PrAg3Sb2 [P-3m1, trigonal] by SevenNet-0 (machine-learned potential) (remark: without LO-TO splitting) → highest phonon wavenumber at q = 0 (without LO–TO splitting) 125 1/cm
Cs2LiYI6 [Fm-3m, cubic], +1% uniaxial strain along [110] by DFT (LDA) → calculated VBM–CBM gap 2.9 eV
Co3Pt2PdNi2 [Pmmm, orthorhombic] by rSCAN → total magnetic moment per atom 1.1 μB per atom
In6GaP2Sb5 [R3m, rhombohedral] by MACE-MPA-0 (machine-learned potential) → formation energy per atom -0.1 eV atom⁻¹
ordered In0.75Al0.25P0.75As0.25 [P3m1, trigonal] by r2SCAN+D4 → hole effective mass m_h* harmonically averaged over directions 0.226 m_e
ferroelectric orthorhombic hafnia, -1.5% uniaxial strain along [001] by mBJ → electron band mass 2.20 m_e
LaCu2BiS4 [P2/m, monoclinic] by DFT (r2SCAN) → volume 21 Å3/atom
ordered NbMnRuAl0.75Ga0.25 [P-43m, cubic] by DFT (r2SCAN) → DOS near E_F (about ±0.4 eV) 0.603 states/eV per atom, spin polarisation of the electronic states near the Fermi level -88.96 %, maximum site-projected spin moment 1.337 μB
TiCrP8 [C2, monoclinic] by DFT (r2SCAN) (remark: doubtful) → volume 16 Å3/atom
Pd4InSn2Sb [Pmm2, orthorhombic] by DFT-PBEsol → bulk modulus B_0 120 GPa
N [P63/mmc], +2% biaxial strain in the (0001) plane by r2SCAN+D3(BJ) → electron band mass 1.67 m_e
AuAlSiSe4 [I-4, tetragonal] by DFT-PBEsol → Θ_D (elastic) 231.0 K
BaLiBiTe3 [P21/m, monoclinic] by DFT (r2SCAN) → mean distance between the lithium site and the 6 closest atoms 2.902 angstrom
MgCd3S4 [I-42m] by r2SCAN-L → volume 25 Å3/atom
InSH [Pm, monoclinic], -1% uniaxial strain along [001] by DFT (LDA) → electron band mass 0.29 m_e
Heusler TiRu2Ga by SevenNet-0 (machine-learned potential) → bulk modulus B_0 201 GPa